Calculated properties

## W diffusion along the coincidence interface of Mo(110) with β-Si3N4(0001), matched at 15:2 surface cells, rotated by 19.5°, Si3N4 strained by 3.6% and 1.5%
r²SCAN results
remark: this method missed its lab check; an idealized interface
migration barrier of the pair of substitutional W and a vacancy on Mo sites (along [-111]): 3.17 eV
migration barrier of the pair of substitutional W and a vacancy on Mo sites (along [1-12]): 3.17 eV
migration barrier of the W interstitial or interstitialcy (along [-111]): 4.39 eV
migration barrier of the W interstitial or interstitialcy (along [1-12]): 4.39 eV